Task: estimate the DFT (PBEsol) result for Al4P2BiSb (space group Pmm2, #25) (+1.2% uniaxial strain parallel to [010]) (remark: without LO-TO splitting).
Answer: top zone-centre optical mode 376 cm-1

Q: What does MACE-MPA-0 (machine-learned potential) give for ordered Sn0.5Si0.5C (space group P3m1, #156) (remark: without LO-TO splitting)?
A: The top zone-centre optical mode is 791 cm-1.

Q: What does DFT (PBEsol) give for Nb2CSn MAX phase (space group P6_3/mmc, #194) (remark: without LO-TO splitting)?
A: The top zone-centre optical mode is 650 cm-1.

Q: What does SevenNet-l3i5+D3(BJ) (machine-learned potential) give for MgCd2HgSe4 (space group Cm, #8) (remark: without LO-TO splitting)?
A: The top zone-centre optical mode is 272 cm-1.